Within r2SCAN, ordered Cd0.5Zn0.5O (Pmn21, orthorhombic) is found to have a largest longitudinal piezoelectric stress coefficient of 2.01 C/m², a largest longitudinal piezoelectric strain coefficient of 54.3 pC/N, a largest longitudinal piezoelectric voltage coefficient of 221.3 mV m/N, a largest piezoelectric shear coefficient of 62.2 pC/N, a hydrostatic piezoelectric coefficient of 13.1 pC/N and a largest coupling of a longitudinal thickness vibration of 24.1 %.
Within r2SCAN+U, PbBiFeHfO6 (R3, rhombohedral) is found to have a largest longitudinal piezoelectric stress coefficient of 4.82 C/m², a largest longitudinal piezoelectric strain coefficient of 49.8 pC/N, a largest piezoelectric shear coefficient of 94.7 pC/N, a hydrostatic piezoelectric coefficient of 26.4 pC/N, a least principal strain coefficient in a field along the polar axis of 5.4 pC/N and a largest transverse coefficient e31,f of a clamped film of 3.56 C/m².